vdW-DF2 predicts that NbCl$_5$(ads) on clean Co(0001) (coverage 1.19 per nm², intact) has a shortest Nb(adsorbate)-Co(surface) bond length of 2.51 Å.